Calculated properties

At the DFT-r2SCAN level, vanadium on the titanium site in tetragonal ordered MgZr0.5Ti0.5O3 (P4mm) (1 in 4) shows a lattice constant a of 3.809 Å, a lattice constant c of 10.38 Å, a mean distance from the doped site to its nearest neighbour of 1.637 Å and a change in volume per atom of -0.389 %.